amorphous HfO2 with 6.7 F per nm², reaction C4H9S* → C4H8 + S* + H* at a full inhibitor layer of butanethiol (bound by BuSH + F* → C4H9S* + HF; 4.2 per nm²), 1.19 nm² cell | transition-state theory on optB88-vdW//r²SCAN+rVV10 (remark: r2SCAN+rVV10 missed its lab check on layers' densities and losses; one patch of a glass that a learned potential made; the loss may only thin the layer; the slab has a lower form) | log10 of the site-normalised net rate (s⁻¹) at 150 °C, parallel reactions not considered -11.5 | log10 of the site-normalised net rate (s⁻¹) at 250 °C, parallel reactions not considered -6.8 | log10 of the site-normalised net rate (s⁻¹) at 350 °C, parallel reactions not considered -3.6 | log10 of the site-normalised net rate (s⁻¹) at 450 °C, parallel reactions not considered -1.2
SiOCH model surface of methylated a-SiO2 (2.8 Si-CH3/nm², 1.4 OH/nm²), reaction O-H* + Ru(tmm)(CO)3 → O-Ru(CO)3(tmm·H)* (Ru(tmm)(CO)3 = tricarbonyl(trimethylenemethane)ruthenium) at a full inhibitor layer of 1,3-diisopropylimidazol-2-ylidene (bound by IiPr + H* → C9H17N2*; 0.7 per nm²), 10 Pa gas pressure, 1.45 nm² cell | transition-state theory on HSE06-D3(BJ)//r²SCAN+rVV10 (remark: not checked against measurements; one patch of a glass that a learned potential made; the product can fall back, so it assumes a further step that takes 1 s; the slab may have a lower form; with estimated vibrations) | log10 of the site-normalised net rate (s⁻¹) at 150 °C, parallel reactions not considered -28.6 | log10 of the site-normalised net rate (s⁻¹) at 250 °C, parallel reactions not considered -25.8 | log10 of the site-normalised net rate (s⁻¹) at 350 °C, parallel reactions not considered -23.8